Computed values

sodium niobate (NaNbO₃) in Pcca was studied in DFT-r2SCAN, where its calculated band gap equals 3.98 eV. In the lab, NaNbO3 (Pbcm) shows a band gap of 3.48 eV. Ba2Sr2ZrW3O6N6 in Amm2 was studied in r2SCAN+rVV10, where its calculated band gap equals 1.11 eV.